Simulation summary

indium monoantimonide-I | GGA-PBE | longitudinal speed of sound 3.41 km/s | transverse speed of sound 1.91 km/s | Debye temperature 189 K [measured: longitudinal speed of sound = 3.66 km/s (298 K), transverse speed of sound = 1.91 km/s (293 K), Debye temperature = 203 K (referred to 0 K)]